Computed values

Within r²SCAN, an O atom (bonded to 1 Ga and 3 Zn; 2.54 Å from the defect) at an O vacancy with one H 3.4 Å away (charge -1; as H on metal; the missing O was bonded to 1 Ga and 3 Zn; the metals nearest to the vacant site are Zn at 1.5 Å, Ga at 1.6 Å, Zn at 2.8 Å, Zn at 3.3 Å and Zn at 3.4 Å) in amorphous InGaZnO_x (In/Ga/Zn molar ratio 1/1/2) (remark: not checked against measurements; a learned potential made the glass; metals trap two of the electrons, and in HSE06 such forms are almost never as stable as charge +1; without the cell's charged background, about 0.2 eV higher per unit of positive charge; with the core hole its sign may differ) is found to have an O 1s XPS binding energy shift (initial-state approximation) referenced to the mean of all O sites in the defect-free film of 0.39 eV and an O 1s BE shift (initial state only, same atom, defective minus pristine) of 0.25 eV.

An O atom (bonded to 2 Ga and 1 Zn; 2.42 Å from the defect) at interstitial H (charge +1; as a hydroxyl; nearest metals Ga at 2.4 Å, Zn at 2.7 Å, Ga at 2.8 Å, Zn at 2.8 Å and Ga at 3.4 Å) in amorphous gallium zinc oxide with an atomic Ga:Zn ratio of 1:1 was studied in r²SCAN (remark: not checked against measurements; a learned potential made the glass; without the cell's charged background, about 0.2 eV higher per unit of positive charge; with the core hole its sign may differ), where its O 1s XPS binding energy shift (initial-state approximation) referenced to the mean of all O sites in the defect-free film equals 0.47 eV and its O 1s BE shift (initial state only, same atom, defective minus pristine) equals 0.49 eV.